Computed values

Within MACE-MPA-0 (machine-learned potential), W2Nb2GeSi7 (space group Pm, no. 6) (remark: without LO-TO splitting) is found to have an ω_max(Γ) of 377 1/cm.
Within DFT-PBE, Hf2CSi (space group R-3m, no. 166) (+2.25% [11-20]/[0001] shear strain) is found to have a mean distance to the closest neighbouring atom of 2.401 angstrom, a shortest C–neighbor distance in the first coordination shell of 2.280 angstrom and a d_max from C to its first coordination shell of 2.288 angstrom.
Within DFT-PBEsol, PbHg3SeTe3 (space group P4/mmm, no. 123) (at 3 gigapascals) is found to have a volume per atom of 26 Å³/atom.
cubic perovskite lead hafnate (starting symmetry: Pmmm) was studied in DFT-PBE, where its total-energy difference E − E_Pm-3m equals -0.01 meV atom⁻¹.
Within MS2, TiV3O8 (space group C2/m, no. 12) is found to have a magnetization M of 0.2 μ_B/atom.
Within PW91, Al4P3As (space group Amm2, no. 38) (ε_biax = -3.6% in the (001) plane) is found to have a volume per atom of 21 Å³/atom.
ScGaN2 (space group R-3m, no. 166) was studied in GW (G0W0 from PBE), where its calculated VBM–CBM gap equals 2.6 eV.
Within DFT-r2SCAN, SnMgSeTe (space group P3m1, no. 156) (at the lattice parameters of PbMgSeTe) is found to have a calculated VBM–CBM gap of 0.5 eV.
KCuMnS2 (space group I-4m2) was studied in DFT-PBEsol, where its incompressibility equals 39 GPa.
Within DFT-PBE, SnGe4Pb (space group P21, no. 4) is found to have a calculated VBM–CBM gap of 0.0 eV.
Within MACE-MPA-0 (machine-learned potential), CaZnO2 (space group R-3m, no. 166) is found to have a volume per atom of 12 Å³/atom.
Within DFT-PBE, Mg3CdCu2Te6 (space group Pm, no. 6) is found to have a volume per atom of 32 Å³/atom.
Within rev-vdW-DF2, Sn2CGe (space group P-4m2, no. 115) (at 6 gigapascals) is found to have a DOS at E_F of 0.132 states/eV per atom.
Within DFT-PBEsol, TiCrN2 (space group P2/m) (+1.5% shear strain between [001] and [010]) is found to have a mean distance to the closest neighbouring atom of 2.025 angstrom, a shortest Ti–neighbor distance in the first coordination shell of 2.015 angstrom and a d_max from Ti to its first coordination shell of 2.147 angstrom.
Within SevenNet-l3i5 (machine-learned potential), LuScTa2O8 (space group P2, no. 3) is found to have an incompressibility of 160 GPa.
Within PET-MAD-S 1.6 (machine-learned potential), B2NP (space group R3m, no. 160) (ε_biax = +2% in the (0001) plane) is found to have a volume per atom of 9 Å³/atom.
Ga2SiO5 (space group Pnma, no. 62) was studied in DFT-PBE, where its d_max from Ga to its first coordination shell equals 2.090 angstrom.
Within DFT-PBEsol, TiHf (space group Pmm2, no. 25) (+2% [100] uniaxial strain) is found to have a calculated VBM–CBM gap of 0.0 eV.
Within DFT-PBEsol, spinel MgIn2O4 (space group Fd-3m) is found to have a volume per atom of 13 Å³/atom.
Within HSE06@PBE, W2MoO9 (space group Cmmm, no. 65) is found to have a calculated direct gap E_g,dir of 2.118 eV.
Within DFT-PBEsol, LiCu4BiO4 (space group C2, no. 5) (ε_biax = -1% in the (001) plane) is found to have a reciprocal of the direction-averaged inverse hole effective mass of 1.547 mₑ, an energy difference ΔE with respect to the unstrained lattice of 0.703 meV atom⁻¹ and an average in-plane normal stress (+ tensile, − compressive) of -0.646 GPa.
Within DFT-r2SCAN, HfTiO4 (hafnium titanate) (space group Cm, no. 8) (ε_biax = +2% in the (010) plane) is found to have a d_max from O to its first coordination shell of 2.387 angstrom and a lattice strain Δd/d_0 of the (010) planes of -1.548 %.
Nb4ZrN5 (space group R-3m) (on the lattice of Hf4ZrN5) was studied in DFT-PBEsol, where its mean distance to the closest neighbouring atom equals 2.243 angstrom and its mean distance between the niobium site and the 6 closest atoms equals 2.245 angstrom.
Within DFT-PBEsol, Mn2Al2PbSi (space group P4mm, no. 99) (ferromagnetic configuration) is found to have a magnetization M of 0.5 μ_B/atom.
Within DFT-PBEsol, Ti2N2O (space group Cmc21, no. 36) (+1.5% biaxial strain in (010), no Poisson relaxation) is found to have a mean distance to the closest neighbouring atom of 1.857 angstrom, a shortest O–neighbor distance in the first coordination shell of 1.827 angstrom and a d_max from O to its first coordination shell of 1.827 angstrom.
Within DFT-PBE, hexagonal lanthanum oxysulfide (ε_biax = +1.5% in the (0001) plane) is found to have an energy difference ΔE with respect to the unstrained lattice of 4.339 meV atom⁻¹ and an average in-plane normal stress (+ tensile, − compressive) of 2.385 GPa.
Mo2S3Se (space group P3m1, no. 156) (+3% biaxial strain in (0001), no Poisson relaxation) was studied in PBE+D3(BJ), where its mean distance to the closest neighbouring atom equals 2.444 angstrom, its shortest Se–neighbor distance in the first coordination shell equals 2.537 angstrom and its d_max from Se to its first coordination shell equals 2.537 angstrom.
Within DFT-PBEsol, NaCuSe (space group P4/nmm) is found to have an incompressibility of 46 GPa.
Within PBE+D3(BJ), AsSbI6 (space group R3, no. 146) is found to have a reciprocal of the direction-averaged inverse hole effective mass of 0.880 mₑ.
Within DFT-r2SCAN, YScTa2Ga4As4 (space group C222, no. 21) (under uniaxial strain of +2% in the [100] direction, other dimensions fixed) is found to have a density of electronic states g(E) within roughly 0.4 eV on either side of the Fermi level of 0.404 states/eV per atom.
Within CHGNet 0.3.0 (machine-learned potential), MgZnO2 (space group R-3m, no. 166) is found to have a volume per atom of 10 Å³/atom.
Cs4Br3Cl (space group Im-3m, no. 229) was studied in DFT (LDA), where its calculated direct gap E_g,dir equals 4.373 eV.